Simulation summary

When the reaction N2H4* → 2 NH2* on Mo(110) precovered with 2.3 acac per nm² (1.75 nm² cell, acac: acetylacetonate) is calculated with RPBE//rev-vdW-DF2 (remark: the layer has a lower arrangement that the search missed), the activation energy from the adsorbed reactant is 0.43 eV.
We ran rev-vdW-DF2 on the elementary step Al(Me-amd)(C2H5)2* → Al(C2H5)2* + Me-amd* on the Al-terminated Ni2Al3(10-11) surface (Me-amd: N,N'-dimethylacetamidinate) and found that its d(Al–N) at the transition state for the bond being cleaved is 3.27 Å, its magnitude of the imaginary frequency at the transition state in the rigid-slab approximation is 57 1/cm and its ZPE correction to E_a,fwd is -0.06 eV.